Computed values

formula, space group, system, theory, remark, result
amorphous indium-zinc oxide (1:1 In:Zn), -, "In atom (bonded to 6 O; 3.48 Å from the defect) at interstitial H (charge -1; as a hydroxyl; nearest metals In at 2.6 Å, In at 2.6 Å, Zn at 2.7 Å, In at 2.7 Å and In at 2.9 Å)", HSE06 on r²SCAN geometries, "such values missed their lab check, which had only other elements; a learned potential made the glass; it may ionize in a larger cell; metals trap two of the electrons, and in HSE06 such forms are almost never as stable as charge +1", ¹¹⁵In quadrupolar coupling constant C_Q 184 MHz
zinc-blende Si0.5Ge0.5, -, "(Va(Ge) + F(i)) complex, ordered alloy, lowest-energy configuration for each charge state", hybrid DFT (HSE06), the spin is unsure; not checked against measurements, "relaxation volume at charge -1, Fermi level at the top of the valence band -2.4 Å³; V_rel (q = -1, E_F = CBM) 0.3 Å³; min. slope of formation energy vs. (001) biaxial tensile strain across orientational variants of the defect, q = -1, E_F = VBM 12 meV/%; maximum dE_f/dε over defect orientations for biaxial tensile strain in the (001) plane, q = -1, E_F at the VBM 19 meV/%; strain derivative of the defect formation energy for uniaxial stress along [110] (tensile strain positive), charge state -1, E_F at the VBM, minimum over defect orientations -32 meV/%; formation energy change per unit tensile strain under [110] uniaxial stress, highest value over orientations, q = -1, E_F at the valence band maximum 47 meV/%"
adsorbed F atom (F_ad) on free-standing monolayer 1T-ZrSe2, -, -, hybrid DFT (HSE06), "such sites, shapes and spins missed their lab check", F height above the top atomic layer in charge state -1 1.17 Å; Q_B(F) at q = -1 -0.71 e
monoclinic zirconium dioxide, P21/c, "Os(Zr) center, total magnetic moment 1 μB for q = -3 and 0 μB for q = -4, metastable configuration at q = -3", DFT (r2SCAN), "one charge is never the lowest (negative U); such barriers missed their lab check, and real ones can be far lower", "classical activation energy for electron capture at charge -3, from the CC diagram 0.00 eV; Marcus barrier height for electron trapping at the defect with charge -3 0.00 eV"
amorphous In2O3, -, "In atom (with a share of the trapped electrons; neighbours O at 2.24, 2.24, 2.26, 2.32 and 2.41 Å; nearest metal In at 3.04 Å; 1.75 Å from the defect) at an O vacancy (charge 0; the missing O was bonded to 3 In; nearest metals In at 1.5 Å, In at 1.8 Å, In at 3.0 Å, In at 3.6 Å and In at 3.7 Å)", r²SCAN ΔSCF, not checked against measurements; a learned potential made the glass, "E_B(In 3d) − ⟨E_B(In 3d, defect-free film)⟩ -0.10 eV"
C penetration into Rh(110), -, "1.6 C atoms/nm², from the lowest-energy site within 2.15 Å below the surface to the lowest-energy site at a depth of 2.15–4.3 Å", RPBE + harmonic transition-state theory on rescaled rev-vdW-DF2 geometries and vibrations, -, base-10 logarithm of the rate constant in s⁻¹ at 200 °C -6.9; base-10 logarithm of the rate constant in s⁻¹ at 300 °C -3.4; base-10 logarithm of the rate constant in s⁻¹ at 400 °C -1.0
InF3(01-12), -, "reaction In* + 3 F* + 2 HI(g) → In vacancy + InFI2(g) + 2 HF(g) at a top In atom (originally bonded to 6 F), 1.17 nm² cell", ωB97M-V//r²SCAN+rVV10, r2SCAN+rVV10 missed its lab check on which materials etch, net reaction energy per atom removed 2.87 eV
B19 PtMo, -, -, LAK, not checked against measurements, "a-axis ρ₀λ figure of merit in the constant-mean-free-path approximation 9.35 ×10⁻¹⁶ Ω m²; ρ₀λ product along b (constant mean free path approximation) 7.74 ×10⁻¹⁶ Ω m²; (ρ₀λ)_c, constant mean free path 22.0 ×10⁻¹⁶ Ω m²; product of bulk resistivity and electron mean free path, averaged over current directions, with constant mean free path 10.7 ×10⁻¹⁶ Ω m²"
a-InGaZnO4, -, "O atom (neighbours Ga at 1.83 Å (which has 4 O), Zn at 2.07 Å (5 O), In at 2.25 Å (6 O)), quenched structure 5, no defects, broadening of 1 eV, energy axis shifted so the ZnO peak matches experiment", r²SCAN with half a core hole, such values missed their lab check; a learned potential made the glass, O K-edge onset energy (σ = 0.25 Mb) 531.57 eV; intensity-weighted mean energy of the O K-edge absorption (528–548 eV) 538.26 eV; energy position of peak 1 of 3 in the O K-edge X-ray absorption near-edge structure 534.0 eV; absorption peak position E_peak at the O K edge (peak 2 of 3) 540.3 eV; energy of the 3rd of 3 absorption maxima at the oxygen K edge 545.9 eV
gas-phase reaction SiMe(OMe)3 + H2O → Si(OH)(OMe)3 + CH4, -, -, ωB97M(2)//PBE0-D3(BJ), not checked against measurements; the barrier from the reactants' complex may be much higher, one-step barrier height in enthalpy at 298 K with respect to the free reactants 171.0 kJ/mol
clean TiN(100), -, "reaction RuCp2 → C10H9Ru* + H* (by C-H scission, with the H going to the surface's N; RuCp2 = bis(cyclopentadienyl)ruthenium) at a full inhibitor layer of pyridine (bound by pyridine → C5H4N* + ½ H2; 4.5 per nm²), less one molecule per cell,, A = 1.78 nm² per cell", rev-vdW-DF2//r²SCAN+rVV10, "not checked against measurements; a higher saddle may lie on the way; an unconfirmed saddle; other bonds change too; the inhibitors move aside, over an unknown barrier", "apparent activation energy relative to the separated reactants 1.77 eV; E_TS − E_IS, with the adsorbed state as initial state (IS) 2.27 eV; ΔE_TS, inhibited minus uninhibited surface, each at its best site 1.35 eV"
gas-phase dissociation InHMe⁻ → InH⁻ + CH3, -, -, ωB97M-V//ωB97X-D3(BJ), not checked against measurements, E_diss at 0 K 2.15 eV